DFT results

Task: estimate the DFT-HSE06 result for interstitial O atom in the vicinity of the a-Al2O3/a-In3GaZn2O8 interface (2.2 Å into the amorphous Al2O3 layer from interface #1, charge-+2 geometry bonded to 1 Al + 1 In + 1 O, charge--2 geometry bonded to 2 Al + 1 In) (remark: one site in one model; one charge is only metastable; the glass itself may hold the carrier; this method missed its lab check).
Answer: (+2/+1) charge transition level above the a-In3GaZn2O8 VBM 0.00 eV, separation between the amorphous In3GaZn2O8 conduction-band edge and the +2/+1 trap level, EC − Et 2.27 eV, (+2/+1) charge transition level above the a-Al2O3 VBM -0.07 eV and separation between the amorphous Al2O3 conduction-band edge and the +2/+1 trap level, EC − Et 5.51 eV